Calculated properties

Crystal & Space group & Method & Remark & ΔE$_{f}$ [eV/atom] \\
\hline
IrCu2Al4 & Cmmm & DFT-HSE06 & - & -0.55 \\
CsTiO6Cl & P312 & DFT (LDA) & doubtful: it includes the strain energy of another functional's geometry & -1.37 \\